Simulation summary

At the r²SCAN+rVV10 level, C15 Ir2Ca shows a density of states within about 0.2 eV of the Fermi level of 0.895 states/eV per atom. According to DFT-r2SCAN, CdAl2Pd3Y3 (space group Amm2, #38) has a density of states within about 0.2 eV of the Fermi level of 0.622 states/eV per atom. At the DFT-HSE06 level, MoCrV8 (space group C2/m, #12) shows a density of states within about 0.2 eV of the Fermi level of 1.040 states/eV per atom. At the BEEF-vdW level, LaPtSnSi (space group Cmcm) shows a density of states within about 0.2 eV of the Fermi level of 0.374 states/eV per atom. At the DFT-HSE06 level, Au2Ba (space group P6/mmm, #191) (with the lattice vectors of BaGe2) shows a density of states within about 0.2 eV of the Fermi level of 0.426 states/eV per atom, an elastic constant C11 of 120.6 GPa, an elastic constant C12 of 135.8 GPa, an elastic constant C13 of 37.21 GPa, an elastic constant C33 of 58.23 GPa and an elastic constant C44 of 12.10 GPa. At the DFT (LDA) level, Co3Fe (space group P4/mmm, #123) shows a density of states within about 0.2 eV of the Fermi level of 1.225 states/eV per atom, a spin polarisation near the Fermi level of -74.85 % and a largest spin moment on one atom of 2.561 μB. At the DFT-PBEsol level, PtHf3 (space group Pm-3n, #223) shows a density of states within about 0.2 eV of the Fermi level of 1.103 states/eV per atom. According to DFT-HSE06, FeMoTi6 (space group I4/mmm, #139) (+2.25% [001] uniaxial strain) has a density of states within about 0.2 eV of the Fermi level of 0.757 states/eV per atom. According to MS0, Cu2Rh4Sc2B (space group I4/mmm, #139) has a density of states within about 0.2 eV of the Fermi level of 0.298 states/eV per atom. According to vdW-DF2, L12 Cu3Pd (space group Pm-3m, #221) (-3% axial strain along [111] at fixed cross-section) has a density of states within about 0.2 eV of the Fermi level of 0.355 states/eV per atom, a mean Fermi velocity of 7.181 10⁵ m/s, an energy relative to the unstrained cell of 7.578 meV/atom and a uniaxial stress, positive in tension of -5.828 GPa. According to DFT-r2SCAN, Sr2Ni3ZnGe4 (space group P-4m2) (on the lattice of Sr2Pt3ZnGe4) has a density of states within about 0.2 eV of the Fermi level of 0.495 states/eV per atom, a shear modulus (Hill average) of 32.15 GPa, a Young's modulus (Hill average) of 79.66 GPa, an elastic constant C11 of 103.1 GPa, an elastic constant C12 of 18.05 GPa and an elastic constant C13 of 33.60 GPa. At the DFT-PBEsol level, Al2GaZr (space group I4/mmm, #139) shows a density of states within about 0.2 eV of the Fermi level of 0.310 states/eV per atom and a mean Fermi velocity of 6.659 10⁵ m/s. According to DFT-PBEsol, Mn3TaZr2 (space group P4/mmm, #123) (+1.6% axial strain along [001] at fixed cross-section) has a density of states within about 0.2 eV of the Fermi level of 1.002 states/eV per atom, a largest spin moment on one atom of 0.001 μB, an energy relative to the unstrained cell of 4.046 meV/atom and a uniaxial stress, positive in tension of 5.295 GPa. At the r²SCAN+rVV10 level, Re3Se2Te4 (space group P-6m2, #187) shows a density of states within about 0.2 eV of the Fermi level of 0.492 states/eV per atom, a spin polarisation near the Fermi level of 71.39 % and a largest spin moment on one atom of 0.904 μB. At the v2-sregTM level, AlTi5 (space group Cmmm, #65) (+0.8% biaxial strain parallel to (001)) (remark: doubtful: the average over energy may be far from the value at the Fermi level itself, and can even change the other way) shows a density of states within about 0.2 eV of the Fermi level of 1.256 states/eV per atom. At the PBEsol+SOC level, TaZr3Ge2 (space group P-3m1, #164) shows a density of states within about 0.2 eV of the Fermi level of 0.608 states/eV per atom. At the DFT-PBEsol level, Pt2Mo-type Ni2V (+4.5% shear deformation between [010] and [100]) shows a density of states within about 0.2 eV of the Fermi level of 0.856 states/eV per atom, a mean Fermi velocity of 3.491 10⁵ m/s, an energy relative to the unstrained cell of 10.23 meV/atom and a shear stress of 6.623 GPa. At the DFT-r2SCAN level, CdCuGe2As4 (space group I-4, #82) (-2.4% biaxial strain parallel to (001)) (remark: doubtful: the average over energy may be far from the value at the Fermi level itself, and can even change the other way) shows a density of states within about 0.2 eV of the Fermi level of 0.415 states/eV per atom. At the DFT (LDA) level, CsCl-type ZrCu shows a density of states within about 0.2 eV of the Fermi level of 1.302 states/eV per atom and a mean Fermi velocity of 3.158 10⁵ m/s. At the LAK level, InWCa2O6 (space group Fm-3m, #225) (at 4 gigapascals) (remark: doubtful: the average over energy may be far from the value at the Fermi level itself, and can even change the other way) shows a density of states within about 0.2 eV of the Fermi level of 0.725 states/eV per atom. According to DFT-HSE06, Ni4PdCo (space group Pm, #6) has a density of states within about 0.2 eV of the Fermi level of 0.238 states/eV per atom, a spin polarisation near the Fermi level of -12.27 % and a largest spin moment on one atom of 2.172 μB. At the vdW-DF-cx level, Ti4C2PSe (space group P-6m2) shows a density of states within about 0.2 eV of the Fermi level of 0.420 states/eV per atom. At the vdW-DF-cx level, Mg3Pd4Cd2 (space group P-3m1) shows a density of states within about 0.2 eV of the Fermi level of 0.349 states/eV per atom. At the HSE12s level, InPt6Sb (space group P4/mmm, #123) shows a density of states within about 0.2 eV of the Fermi level of 0.279 states/eV per atom.